With r2SCAN+U, we obtain for Fe3NiO12Sr4 (Im-3m) an unscreened Drude plasma energy of 3.28 eV, a position of the lowest plasmon resonance of 4.32 eV, a transparency bandwidth above the plasmon resonance of 0.00 eV, a solar absorptance of an opaque sample of 62 %, a visible transmittance T_vis at a film thickness of 10 nm of 59 % and a ⟨ε_2^inter⟩ (800–2500 nm) of 7.2.

With r2SCAN+U, we obtain for FeNi2O24P6Ti3 (R3) a V/N of 12.0 Å³ per atom.

With DFT (r2SCAN), we obtain for BaIn3Rh (Pnma) a V/N of 25.9 Å³ per atom.

With DFT (r2SCAN), we obtain for Ba2Rh3PdSb4 (P-4m2) an unscreened Drude plasma energy of 3.94 eV, a minimum principal-axis bare plasma energy ħω_p,min of 2.55 eV, a position of the lowest plasmon resonance of 12.62 eV, a −ε′/ε″ (633 nm) of 0.26, a solar absorptance of an opaque sample of 44 % and a visible transmittance T_vis at a film thickness of 10 nm of 49 %.

With DFT (r2SCAN), we obtain for AsB2Pd8 (C2/m) a principal EFG component V_zz at the B site of -0.69 ×10²¹ V/m², a B-site field-gradient asymmetry parameter of 0.95, a magnitude of e²qQ/h at the B site of 0.678 MHz, a frequency of the uppermost B NQR line of 0.387 MHz, a principal EFG component V_zz at the As site of 3.21 ×10²¹ V/m² and an As-site field-gradient asymmetry parameter of 0.45.

With DFT (r2SCAN), we obtain for CaO6Ra2Se (Fm-3m) a ΔH_f of -2.29 eV/atom.

With r2SCAN+U, we obtain for Ba3Cr2MoO9 (P63/mmc) a mean Bader basin volume V_Bader of Ba of 21.1 Å3, a mean Bader basin volume V_Bader of Cr of 7.6 Å3, a mean Bader basin volume V_Bader of Mo of 8.4 Å3 and a mean Bader basin volume V_Bader of O of 12.2 Å3.

With r2SCAN shifted to the HSE06 gap, we obtain for MnO6PdPt (P-31c) a n(0) of 3.56, an optical dielectric constant of 12.7, a refractive index n (λ = 589 nm) of 3.62, a long-wavelength Δn of 0.101, a birefringence at 589 nm of 0.465 and an optical absorption edge at 1 μm⁻¹ (direct transitions only) of 1.38 eV.

Calculations on Ag3F8K2 (P4/mmm) with DFT (r2SCAN) yield a total magnetic moment per atom of 0.00 μB/atom.

With DFT (r2SCAN), we obtain for Ag3Mg4Sr2Zn (P-4m2) an ε_2^inter(0.5 eV) of 99, an ε_2^inter(0.75 eV) of 58, an ε_2^inter(1 eV) of 42, an ε_2^inter(1.25 eV) of 21, an ε_2^inter(1.5 eV) of 14 and an ε_2^inter(2 eV) of 6.2.

Calculations on CsAcHgTe3 (Cmcm) with r2SCAN+rVV10 yield a ΔH_f of -1.27 eV/atom.

With DFT (r2SCAN), we obtain for Al3FO4 (Cc) an avg. Bader charge (Al) of 2.60 e, an avg. Bader charge (O) of -1.71 e and an avg. Bader charge (F) of -0.94 e.